Within transition-state theory on HSE06-D3(BJ)//r2SCAN+rVV10, the reaction O-H* + CoCp2 → O-Co(C5H5)* + CpH (CoCp2 = bis(cyclopentadienyl)cobalt) on Cu2O(100) with 5.6 bridging OH per nm² (a model of copper's native oxide) (1.43 nm² cell, gas at 10 Pa) (remark: r2SCAN+rVV10 missed its lab check on sticking probabilities; a spin crossing wasn't calculated; its electronic state is in doubt) is found to have an Arrhenius parameter Ea for the rate constant from the adsorbed state at 250 °C of 1.28 eV, a base-10 logarithm of the unimolecular rate constant from the adsorbed state in s⁻¹ at 250 °C of -0.7, a log10 kr (reverse reaction, kr in s⁻¹) at 250 °C of 10.4 and a decadic logarithm of the reaction probability per incident molecule at 250 °C of -10.5.
Within ωB97M-V/C-PCM//B3LYP-D4, the H2O + Si(OH)2(OSiH3)(CH2SiH3) reaction yielding SiH3(OH) + Si(OH)3(CH2SiH3) in water (undissociated molecules at 1 mol/L in pure water, no explicit solvent) (remark: checked against only a few measurements) is found to have a change in Gibbs energy on reaction at 25 °C of 6.5 kJ/mol.
A complex of H at an interstitial site and a vacancy on the O sublattice in sapphire (alumina) (in its lowest form at each charge) was studied in HSE06 hybrid DFT (remark: it may have changed its form; not checked against measurements), where its formation energy at -2% (001) biaxial strain relative to the unstrained crystal, charge state -3, Fermi level at the valence band maximum equals 544 meV.
Within DFT (PBEsol), layered hexagonal (held flat) Al0.67Sc0.33N with Mg on 8.33% of the cation sites and Ti on 8.33% of the cation sites (stress-free, one quasi-random Al24Sc16Ti4Mg4N48 cell) (remark: not checked against measurements) is found to have an a-axis length of 3.469 angstrom and a c of 4.295 angstrom.
The reaction O-H* + Ru(tmm)(CO)3 → O-Ru(CO)3(tmm·H)* (Ru(tmm)(CO)3 = tricarbonyl(trimethylenemethane)ruthenium) on amorphous InGaZnO4 film surface with an areal OH density of 6.9/nm² (1.16 nm² cell, gas at 10 Pa) was studied in transition-state theory on r2SCAN+rVV10 (remark: this method missed its lab check on sticking probabilities; a lower path may exist; one patch of a glass that a learned potential made; the product can fall back, so it assumes a further step that takes 1 s; the saddle may be that of another motion; the slab has a lower form), where its common logarithm of the net per-site reaction rate in s⁻¹ at 150 °C, competition from other reactions ignored equals -5.6, its common logarithm of the net per-site reaction rate in s⁻¹ at 250 °C, competition from other reactions ignored equals -7.1, its common logarithm of the net per-site reaction rate in s⁻¹ at 350 °C, competition from other reactions ignored equals -8.2 and its common logarithm of the net per-site reaction rate in s⁻¹ at 450 °C, competition from other reactions ignored equals -8.9.
The reaction Si-H* + SiH3(NSi2H6) → Si-SiH3* + disilazane (ligand exchange on a hydrogen-ended surface) on (2×1) dimer reconstruction of silicon (100) bearing one chemisorbed hydrogen atom on each dimer atom (1.18 nm² cell) was studied in HSE06-D3(BJ)//r2SCAN+rVV10 with a CCSD(T) cluster correction (remark: not checked against measurements), where its reactant adsorption energy (negative if bound) equals -0.58 eV, its overall reaction energy ΔE (isolated reactants → isolated products) equals 0.24 eV, its reaction energy ΔE from non-interacting reactants to adsorbed products, desorption not included equals -0.12 eV and its energy change on desorption of the product molecule (adsorbed → gas) equals 0.37 eV.
an O vacancy with added F near the interface of amorphous Al2O3 on amorphous InGaZn4O7 (0.4 Å into the amorphous Al2O3 from interface 2) was studied in HISS (remark: one site in one model; a nearby site is lower; a lower state of another sort isn't counted; includes a wider rearrangement of the stack; an unsure charge correction; a lower structure may be missing; not checked against measurements), where its passivation reaction energy at the midgap Fermi level of amorphous InGaZn4O7, chemical potential set by F2 molecules (negative if exothermic) equals -3.20 eV and its energy change on passivation from HF, evolving 1/2 H2, with the Fermi level at midgap of amorphous InGaZn4O7 (exothermic < 0) equals -0.16 eV.
the reaction CO2* → CO* + O* on Ru(10-15) was studied in rev-vdW-DF2 (remark: not checked against measurements), where its reaction energy for separately adsorbed reactants and products equals -0.99 eV.
Within r2SCAN meta-GGA, C at an interstitial site in beta-silicon nitride (charge +2, Cs symmetry, local vibrational mode: the 2nd highest of 2, in a phonon gap) (remark: the structure may be metastable in r2SCAN; may lie within the host's longitudinal optical band) is found to have a kinetic energy distribution (KED) fraction for the more strongly contributing of 2 N atoms located 1.39 Å from the defect C of 0.27, a fraction of the mode's kinetic energy on an N atom 1.39 Å from the defect's C (smaller fraction of 2 such atoms) of 0.25, a fraction of the mode's kinetic energy localized on the defect's C atom of 0.12 and a kinetic energy fraction of the mode localized on a Si atom near the defect of 0.06.
Within unimolecular rate theory on CCSD(T)//PBE0-D3(BJ), gaseous BH2Br (10 Pa in 100 Pa of N2) (remark: the same calculation in ωB97M-V missed its lab check on main-group rates) is found to have a log₁₀ of the overall single-step unimolecular decomposition rate (s⁻¹) at 100 °C of -40.7, a log₁₀ of the overall single-step unimolecular decomposition rate (s⁻¹) at 200 °C of -29.7, a log₁₀ of the overall single-step unimolecular decomposition rate (s⁻¹) at 300 °C of -22.6 and a log₁₀ of the overall single-step unimolecular decomposition rate (s⁻¹) at 400 °C of -17.6.
Within ωB97M-V//PBE0-D3(BJ), the gas-phase reaction Sn(hfac)2 + H2O → Sn(OH)(hfac) + Hhfac (hfac: hexafluoroacetylacetonato) (remark: not checked against measurements) is found to have a ΔH(298 K) of reaction of 63.6 kJ/mol, a ΔG_rxn at 298 K and 1 bar of 48 kJ/mol, a ΔG_rxn at 500 K and 1 bar of 35 kJ/mol and a ΔG_rxn at 700 K and 1 bar of 22 kJ/mol.
Within r2SCAN + a Boltzmann size-effect model, L10 titanium aluminide ((100) top surface, current along [010], single crystal with fully diffuse surfaces) (remark: not checked against measurements; its bulk resistivity comes from a calculation that missed its lab check) is found to have a ρ(295 K) of a square wire, w = h = 5 nm of 27.0 μΩ·cm, a ρ(295 K) of a square wire, w = h = 10 nm of 20.5 μΩ·cm and a ρ(295 K) of a square wire, w = h = 20 nm of 17.2 μΩ·cm.